DFT results

Crystal	Space group	System	Functional	Remark	Result
InAlP2	P-4m2	Li on Al's site, in the growth that favours it most, with chemical potentials relative to the elements of -1.19 eV for Li and -1.38 eV for Al	r²SCAN with HSE06 band edges + a polaron self-interaction correction	not checked against measurements	formation energy with Fermi level at valence band top (charge -1) 2.90 eV
cubic Zn$_{4}$SeS$_{3}$	P$\bar{4}$3m	boron at an interstitial site ($\mathrm{B_{i}}$), atomically ordered alloy, growth limit most favourable to defect formation, boron chemical potential of -0.04 eV measured from the element	r²SCAN with HSE06 band edges	a lower state may be missing; an unsure finite-size correction; not checked against measurements	formation energy with Fermi level at valence band top (charge +3) 0.23 eV
Al7BN8	Cm	Fe on Al's site, an ordered alloy, on the 4b site with 4 N neighbours at a mean 1.90 Å, in the growth that favours it most, with chemical potentials relative to the elements of 0 eV for Fe and -2.23 eV for Al	r²SCAN with HSE06 band edges	the host itself is unstable; the chemical potentials are unsure; not checked against measurements	formation energy with Fermi level at valence band top (charge +2) -0.86 eV; formation energy with Fermi level at valence band top (charge +1) 0.17 eV; formation energy with Fermi level at valence band top (charge 0) 1.24 eV; formation energy with Fermi level at valence band top (charge -1) 4.50 eV; formation energy with Fermi level at valence band top (charge -2) 9.13 eV; formation energy with Fermi level in mid gap 1.24 eV
rhombohedral bismuth triselenide	R$\bar{3}$m	tantalum at an interstitial site ($\mathrm{Ta_{i}}$), dopant-favourable growth limit, μ_Ta − μ_Ta(elemental) = -1.35 eV	r²SCAN+rVV10 with HSE06 band edges	a lower state may be missing; an unsure finite-size correction; not checked against measurements	formation energy with Fermi level at valence band top (charge +5) -0.70 eV; formation energy with Fermi level in mid gap 1.32 eV